Crystal & Space group & Functional & Result \\
\hline
tetragonal Ir2Be2Si & I4/mmm & r²SCAN & energy relative to competing phases 125 meV atom⁻¹; D(E_F) 0.17 per eV per atom \\
monoclinic AcAlCl6 & C2 & r²SCAN+rVV10 & energy relative to competing phases 66 meV atom⁻¹ \\
monoclinic Li47N11Te7 & Cm & r²SCAN & energy relative to competing phases 29 meV atom⁻¹ \\
triclinic Fe5Ti3O12 & P1 & r²SCAN+U & energy relative to competing phases 17 meV atom⁻¹ \\
tetragonal NaBaTa2O6 & P4/mmm & r²SCAN & energy relative to competing phases 16 meV atom⁻¹; D(E_F) 0.17 per eV per atom \\
ZnCN2 & I-4m2 & r²SCAN+D4 & energy relative to competing phases -121 meV atom⁻¹ \\
triclinic NiFeF6 & P-1 & r²SCAN+U & energy relative to competing phases 24 meV atom⁻¹ \\
K3NCl6 & C2/m & r²SCAN & energy relative to competing phases 9 meV atom⁻¹ \\
monoclinic Ba2VSeS4 & C2/m & r²SCAN+rVV10 & energy relative to competing phases 32 meV atom⁻¹ \\
monoclinic ordered Hg0.75Cd0.25Sb & Pc & r²SCAN & energy relative to competing phases 23 meV atom⁻¹; D(E_F) 0.02 per eV per atom \\
monoclinic La(OH)3·5H2O & Cm & r²SCAN+rVV10 & energy relative to competing phases 28 meV atom⁻¹; crystal binding energy relative to isolated atoms 3.98 eV/atom \\
monoclinic LiIn2SbO6 & P21 & r²SCAN & energy relative to competing phases 36 meV atom⁻¹ \\
monoclinic NiCo2Mn3O8 & C2/m & r²SCAN & energy relative to competing phases -3 meV atom⁻¹ \\
trigonal FeScSbO6 & P312 & GGA-PBE & energy relative to competing phases -34 meV atom⁻¹ \\
triclinic Pd6As2Se11 & P1 & r²SCAN & energy relative to competing phases 38 meV atom⁻¹ \\
LiMnWCl6 & P312 & r²SCAN+U & energy relative to competing phases 15 meV atom⁻¹ \\